Simulation summary

| Crystal | Space group | System | Functional | Remark | Result | expt. |
|---|---|---|---|---|---|---|
| α-PbO2-type stannic oxide | Pbcn | (110) surface, thickness t = 3.7 Å | BEEF-vdW | - | E_vac − E_VBM 7.93 eV | SnO2 (P42/mnm): ionisation energy = 7.9 eV |
| Zn₂IrSr | P6₃/mmc | - | SevenNet-l3i5 (machine-learned potential) | - | elastic stiffness constant C44 10.35 GPa; Poisson's ratio from the Hill-averaged bulk and shear moduli 0.394; longitudinal acoustic velocity (polycrystalline average) 3.393 km/s; polycrystalline shear wave velocity 1.418 km/s; θ_D from the mean sound velocity 171.0 K | - |
| SnGe5Te6 | Pm | neutral Te vacancy (site 3 of 4), 24-atom cell, from the pure elements | WC | doubtful: it includes the strain energy of another functional's geometry | E_f 2.12 eV | - |
| Nb₃TiC₂As₂ | P3m1 | - | r²SCAN | - | a 3.307 angstrom; c-axis length 11.88 angstrom; ρ_calc 7.384 g/cm3; mean nearest-neighbor separation 2.322 angstrom; shortest interatomic distance d_min 2.189 angstrom | - |
| dicesium plutonium hexachloride (Cs₂PuCl₆) | P-3m1 | selenium at the chlorine position, 1-in-18 replacement | HSE | doubtful | computed largest E_g near the Fermi energy 1.700 eV; computed occupied-unoccupied gap 1.700 eV; total magnetic moment per cell 11 μB; largest on-site spin moment 4.285 μB | - |
| ordered LaCd₀.₅Zn₀.₅AsO | P-4m2 | neutral vacancy on the zinc sublattice, periodic cell with 32 atoms | HSE | - | computed largest E_g near the Fermi energy 1.759 eV; computed occupied-unoccupied gap 0.000 eV | - |
| beta-BFO | Pnma | (100) surface, thickness t = 5.5 Å | HSE | not the ground state | E_vac − E_VBM 5.89 eV | - |
| Ga₄InNAs₄ | R3m | (11-20) surface, thickness t = 7.8 Å | r²SCAN | - | mean nearest-neighbor separation 2.289 angstrom; vertical distance between the film's topmost and bottommost nuclei 6.635 angstrom; shortest interatomic distance d_min 1.851 angstrom | - |
| AgBiSF2 | Cmcm | (110) surface, 11.0 Å film | HSE03 | doubtful: the cells may differ in a second way, such as a distortion that only some of them made, so their differences needn't come from the stated change | computed direct band gap 3.571 eV | - |
| AuPdV | C2/c | - | HSE | - | computed electronic band gap 0.00 eV | - |
| Ni₂DyGe₂ | I4/mmm | (100) surface, thickness t = 4.0 Å | GGA-PBEsol | - | mean nearest-neighbor separation 2.378 angstrom; vertical distance between the film's topmost and bottommost nuclei 2.645 angstrom; shortest interatomic distance d_min 2.305 angstrom | - |
| Nb10Ge7 | P-31m | neutral H interstitial, 34-atom cell | TM | - | electronic DOS in a window of about ±0.4 eV centered on the Fermi energy 0.507 states/eV per atom | - |